* SrHfO3 [Pm-3m, cubic], at the lattice parameters of SrTiO3: PBE (remark: doubtful) frequency of the lowest Γ-point optical mode (negative values denote imaginary frequencies) -60.44 cm⁻¹
* CsSn4As3 [P4/mmm]: PBE frequency of the lowest Γ-point optical mode (negative values denote imaginary frequencies) 25.11 cm⁻¹
* Ti4GeSi [P-6m2]: PBE frequency of the lowest Γ-point optical mode (negative values denote imaginary frequencies) 131.2 cm⁻¹
* Y2Ga2AlN5 [R-3m]: MACE-MPA-0 (machine-learned potential) frequency of the lowest Γ-point optical mode (negative values denote imaginary frequencies) -154.1 cm⁻¹
* NaZnO4 [P2/m]: SevenNet-l3i5 (machine-learned potential) frequency of the lowest Γ-point optical mode (negative values denote imaginary frequencies) 97.68 cm⁻¹
* HfTiO4 [Cmmm, orthorhombic], at the lattice parameters of GeTiO4: PBE frequency of the lowest Γ-point optical mode (negative values denote imaginary frequencies) -120.4 cm⁻¹
* rhombohedral Sb [R-3m], -1.5% biaxial strain in the (0001) plane: PBE frequency of the lowest Γ-point optical mode (negative values denote imaginary frequencies) 120.4 cm⁻¹
* SrCaPbFeO6 [F-43m, cubic]: PET-OMat-S (machine-learned potential) frequency of the lowest Γ-point optical mode (negative values denote imaginary frequencies) -205.0 cm⁻¹
* GaAlN2 [R3m, rhombohedral], (11-20) biaxial strain, ε = +2%: PBEsol frequency of the lowest Γ-point optical mode (negative values denote imaginary frequencies) 175.6 cm⁻¹
* TiSiO4 [Cmmm, orthorhombic], uniaxial strain ∥ [001]: +4.5%: PBEsol frequency of the lowest Γ-point optical mode (negative values denote imaginary frequencies) 79.98 cm⁻¹
* Al2AsSb [Pmm2, orthorhombic]: PBEsol frequency of the lowest Γ-point optical mode (negative values denote imaginary frequencies) 60.59 cm⁻¹
* high quartz (SiO2): PBEsol frequency of the lowest Γ-point optical mode (negative values denote imaginary frequencies) -65.14 cm⁻¹, direction-averaged optical dielectric constant 2.370, orientationally averaged refractive index in the long-wavelength limit 1.540, birefringence n∥ − n⊥ relative to the optic axis 0.006; vs experiment: refractive index = 1.54 (high (β) quartz, at 589 nm, average over directions, high-temperature form), size of the birefringence = 0.0076 (high quartz (α-quartz in the source's naming), high-temperature phase, stable above 575 C); SiO2 (amorphous): electronic permittivity = 2.13